Computed values

[r²SCAN] AuSn (Pnma), neutral Sn vacancy, Sn-rich: defect formation energy = 0.85 eV
[r²SCAN] Ca3Pd4As4 (Immm), neutral missing Ca atom, Wyckoff 4j, x = 0.5, y = 0, z = 0.35, calcium-rich growth: defect formation energy = 3.72 eV
[r²SCAN] Y5Mg8Cu5 (Pmma), neutral missing Cu atom, lattice site 2e, (x, y, z) = (0.25, 0, 0.78), at the Cu-rich chemical potential: defect formation energy = 0.77 eV
[r²SCAN] Sc3Al (P63/mmc), neutral missing Al atom, Al-rich regime: defect formation energy = 3.48 eV